r2SCAN meta-GGA predicts that CuMg₂₃Cd₇GaO₃₂ (010) (Cm) has a surface energy σ of 1.44 J m-2.
r2SCAN+rVV10 predicts that the (120) facet of LiBaAl₃N₄ (lithium barium aluminum nitride) (P4₂/m) has a surface energy σ of 1.36 J m-2.
r2SCAN+rVV10 predicts that the (11-2) surface of Sr16Ge3As2Te7 (P1) (remark: perhaps lowered by a distortion) has a surface energy σ of 0.70 J m-2.
r2SCAN meta-GGA predicts that intermetallic Zr₂Ag₂Al (001) (P4/mbm) has a surface energy σ of 1.53 J m-2.
r2SCAN meta-GGA gives the (101̄4) facet of Li₄BiNb₃O₁₂ (lithium bismuth niobium oxide) (R3) a surface energy σ of 0.94 J m-2.
r2SCAN meta-GGA predicts that CoGeAs (100) (P2₁/c) has a surface energy σ of 1.12 J m-2.